Calculated properties

Q: What does B1WC give for a neutral Mg self-interstitial in MgGeNb2O8 (Cm) (36-atom cell)?
A: The calculated largest energy gap near the Fermi level is 3.436 eV, the calculated energy gap between occupied and unoccupied states is 1.237 eV, the M_tot per cell is 0.000 μB and the maximum site-projected spin moment is 0.671 μB.